Q: What does r²SCAN give for ZrCoSn in P-62m, No. 189 (elements: metals)?
A: The lowest energy change on exchanging the positions of two dissimilar atoms is 2.02 eV.

Q: What does r²SCAN give for FeNi6Si in Fm-3m, No. 225 (elements: metals)?
A: The lowest energy change on exchanging the positions of two dissimilar atoms is -0.25 eV.

Task: estimate the r2SCAN+rVV10 result for Mo2Te3Se in Cmce, No. 64 (elements: metals).
Answer: lowest energy change on exchanging the positions of two dissimilar atoms 6.22 eV

Q: What does r²SCAN give for RhBe in Pm-3m, No. 221 (elements: metals)?
A: The lowest energy change on exchanging the positions of two dissimilar atoms is 2.71 eV.

Task: estimate the r2SCAN+rVV10 result for W3TeS5 in P321, No. 150 (elements: metals).
Answer: lowest energy change on exchanging the positions of two dissimilar atoms 9.31 eV

Task: estimate the r²SCAN result for Sc5AsS6 in P-1 (elements: metals) (remark: another defect is cheaper).
Answer: lowest energy change on exchanging the positions of two dissimilar atoms 4.32 eV

Q: What does r²SCAN give for Li2In in Cmcm, No. 63?
A: The lowest energy change on exchanging the positions of two dissimilar atoms is 0.60 eV.

Q: What does r²SCAN give for Pr3Ta3N8 in P21/c, No. 14 (elements: metals)?
A: The lowest energy change on exchanging the positions of two dissimilar atoms is 2.07 eV.

Q: What does r2SCAN+rVV10 give for GaTe in R3m (elements: metals)?
A: The lowest energy change on exchanging the positions of two dissimilar atoms is 3.10 eV.

Q: What does r²SCAN give for Ca3SbN in P63/mmc?
A: The lowest energy change on exchanging the positions of two dissimilar atoms is 7.41 eV.

Task: estimate the HSE result for BaAg2SiS4 in I-42m, No. 121 (elements: metals).
Answer: lowest energy change on exchanging the positions of two dissimilar atoms 1.58 eV

Q: What does r²SCAN give for MoCoGa in F-43m, No. 216 (elements: metals)?
A: The lowest energy change on exchanging the positions of two dissimilar atoms is 3.28 eV.

Task: estimate the r²SCAN result for AgCd2AlS4 in I-42m.
Answer: lowest energy change on exchanging the positions of two dissimilar atoms 0.37 eV

Q: What does r²SCAN give for Mg4ZrN4 in P-1, No. 2?
A: The lowest energy change on exchanging the positions of two dissimilar atoms is 0.68 eV.

Task: estimate the r²SCAN result for LaSn in Cmcm, No. 63 (elements: metals).
Answer: lowest energy change on exchanging the positions of two dissimilar atoms 3.76 eV

Task: estimate the r²SCAN result for BaGeAs2 in I-42d, No. 122 (elements: metals).
Answer: lowest energy change on exchanging the positions of two dissimilar atoms 1.53 eV

Q: What does r²SCAN give for CsCuHfSe2S in Cmcm (elements: metals)?
A: The lowest energy change on exchanging the positions of two dissimilar atoms is 1.92 eV.

Q: What does r²SCAN give for Mn2GaB2 in Cmmm, No. 65 (elements: metals)?
A: The lowest energy change on exchanging the positions of two dissimilar atoms is 2.31 eV.

Task: estimate the r²SCAN result for NaBaZrSbO6 in R-3, No. 148.
Answer: lowest energy change on exchanging the positions of two dissimilar atoms 0.29 eV

Q: What does r²SCAN give for SrAl2C2 in I4/mmm, No. 139?
A: The lowest energy change on exchanging the positions of two dissimilar atoms is 4.75 eV.

Q: What does r²SCAN give for Fe3Al2O2N in P-3m1 (elements: metals)?
A: The lowest energy change on exchanging the positions of two dissimilar atoms is 2.79 eV.

Q: What does r²SCAN give for hexagonal manganese arsenide?
A: The lowest energy change on exchanging the positions of two dissimilar atoms is 4.16 eV.

Q: What does r²SCAN give for YGe2 in Cmcm (elements: metals)?
A: The lowest energy change on exchanging the positions of two dissimilar atoms is 2.20 eV.

Q: What does r²SCAN give for RuGe2 in C2/m, No. 12?
A: The lowest energy change on exchanging the positions of two dissimilar atoms is 3.34 eV.

Task: estimate the r²SCAN result for KCuZrTeSe2 in P21/m (remark: another defect is cheaper).
Answer: lowest energy change on exchanging the positions of two dissimilar atoms 2.09 eV

Task: estimate the r²SCAN result for Cs2Zn2ZrSe4S in C2/m, No. 12 (elements: metals).
Answer: lowest energy change on exchanging the positions of two dissimilar atoms 0.90 eV

Task: estimate the r²SCAN result for RbCuGeS3 in C2/c, No. 15 (elements: metals).
Answer: lowest energy change on exchanging the positions of two dissimilar atoms 1.32 eV

Q: What does r²SCAN give for Lu7As3Se6 in P-31m, No. 162 (elements: metals)?
A: The lowest energy change on exchanging the positions of two dissimilar atoms is 11.09 eV.

Task: estimate the r2SCAN+U result for Cu2Ni2Mo3O12 in Pnma, No. 62 (elements: metals).
Answer: lowest energy change on exchanging the positions of two dissimilar atoms 0.08 eV

Q: What does r²SCAN give for BaPt4P6 in C2/c, No. 15 (elements: metals) (remark: another defect is cheaper)?
A: The lowest energy change on exchanging the positions of two dissimilar atoms is 6.00 eV.

Task: estimate the r2SCAN+rVV10 result for BaGa2Te4 in P422, No. 89 (remark: another defect is cheaper).
Answer: lowest energy change on exchanging the positions of two dissimilar atoms 3.61 eV

Q: What does r²SCAN give for MgWN2 in P-6m2, No. 187 (elements: metals)?
A: The lowest energy change on exchanging the positions of two dissimilar atoms is 5.73 eV.